Formula & System & Theory & Remark & Lower estimate of log10 of the relative uptake rate, Ru(0001) vs. SiOCH, at T = 250 °C & Lower estimate of log10 of the relative uptake rate, Ru(0001) vs. SiOCH, at T = 350 °C & Upper bound on log10 of the uptake-rate ratio, Ru(0001) to SiOCH, at 250 °C & Upper bound on log10 of the uptake-rate ratio, Ru(0001) to SiOCH, at 350 °C \\
\hline
bare Ru(0001) versus methylated amorphous SiO2 (a model of SiOCH), with 2.8 Si-CH3 and 1.4 OH per nm² & initial uptake of tricarbonyl(2,3-dimethylbutadiene)ruthenium with no inhibitor, precursor pressure of 10 Pa & transition-state theory on rev-vdW-DF2//r2SCAN+rVV10 (no better than guessing on published processes) & this method missed its lab check on sticking probabilities; first steps on ideal surfaces, not a film's selectivity; one patch of a glass that a learned potential made; the limits are for a further step that takes 1 s or no time; the slab may have a lower form; this approach missed its lab check on selectivity; uptake on Ru(0001) may be too high; uptake on SiOCH may be too low & 12.6 & 11.6 & 15.0 & 14.0 \\